r²SCAN gives a (112̄0)-oriented Ge₃C surface (space group No. 156) (film thickness 7.1 Å) (remark: doubtful: it includes the strain energy of another functional's geometry) a surface energy σ of 0.5 J m-2. r²SCAN predicts that a (001)-oriented SC16 AlAs surface (film thickness 13.9 Å) has a CBM depth below vacuum of 4.1 eV. In experiments on AlAs (F-43m), the electron affinity is 3.5 eV (approximate value). GGA-PBE gives a neutral Hf antisite on the Cu site in CuFeHf₂O₆ (space group No. 146) (40-atom host supercell, chemical potentials taken from the elemental phases) a formation energy of -6.3 eV. GGA-PBE predicts that MgPb4SnSe2S4 (space group Pm) has an energy of mixing ΔE_mix (reference states: MgPb₄SnS₆ and MgPb₄SnSe₆, both in space group P2/m) of 4.945 meV per atom. HSEsol gives a (100)-oriented ordered Sn₀.₅Si₀.₅O₂ surface (space group No. 82) (film thickness 7.9 Å) a CBM depth below vacuum of 4.9 eV. LDA predicts that a (101̄0)-oriented WN surface (space group No. 186) (film thickness 5.0 Å) has a work function of 5.2 eV. In experiments on WN (phase not stated), the work function is 5 eV. PBE+D3(BJ) predicts that an ultrathin sheet of BiSbSeTe₂ (space group No. 160) (N = 2 layers) (remark: doubtful) has a CBM depth below vacuum of 4.4 eV. rSCAN gives TaTe₂ (space group No. 194) an average DOS within approximately ±0.2 eV of the Fermi level of 0.722 states/eV per atom.